## TaN(10-11) surface reaction COOH* → CO2* + H* (ε phase, N-terminated slab)
r2SCAN+rVV10//rev-vdW-DF2 results
remark: not checked against measurements
ΔEr (each adsorbed species calculated separately): -1.20 eV

## Ga2O3 in the amorphous phase, Ga atom (bonded to 5 O at 1.84 to 2.24 Å), sample 2, generated by quenching, no defect introduced
r2SCAN with semicore states results
remark: such values missed their lab check; a learned potential made the glass
C_Q(⁷¹Ga): 26.6 MHz

## HfO2 (polar orthorhombic Pca2₁) doped with Ba on 3.12% of the cation sublattice and charge-balanced by vacancies on 1.56% of O sites, (111) film, +1% biaxial strain, Hf31BaO63 SQS cell, homogeneous polarization switching via Pbcm with O crossing the cation planes
DFT-PBEsol results
remark: the same calculation in r2SCAN+rVV10 missed its lab check; real films switch at far lower fields
intrinsic Ec from the steepest slope of the path (forward): 20.0 MV/cm
backward intrinsic coercive field (maximum-slope estimate from the switching path): 18.0 MV/cm

## C adatom on CO-precovered, Si-terminated CoSi2(111) (3.6 CO per nm²), supercell area of 1.12 nm²
rev-vdW-DF2 results
nearest surface Co distance from adsorbate C: 1.85 Å
nearest surface Si distance from adsorbate C: 1.85 Å

## step from cyclo[C(CHCH)CHCHCHCHCH]* and O* (initial state) to cyclo[C(CHC)CHCHCHCHCH]* and OH* (final state) on the Ru(10-11) facet
rev-vdW-DF2 results
remark: this method missed its lab check
activation energy relative to the separately adsorbed reactants: 1.29 eV

## amorphous 2:1:2 indium-gallium-zinc oxide, O atom (bonded to 3 In; 3.63 Å from the defect) at an O vacancy holding two H (charge 0; as two H on metals; the missing O was bonded to 1 In, 1 Ga and 2 Zn; nearest metals Zn at 2.0 Å, Zn at 2.0 Å, Ga at 2.5 Å, In at 2.8 Å and Zn at 3.1 Å)
LAK on r2SCAN geometries results
remark: such values missed their lab check; a learned potential made the glass; includes a lasting rearrangement of the glass
¹⁷O quadrupole coupling constant (C_Q): 4.35 MHz

## gaseous MgClI, name: chloroiodomagnesium
ωB97M-V//ωB97X-D3(BJ) results
ionization energy without geometry relaxation: 9.91 eV

## gaseous W(CH3CH(CH3)O)Cl4
ωB97M-V//ωB97X-D3(BJ) results
spin multiplicity M of the ground electronic state: 2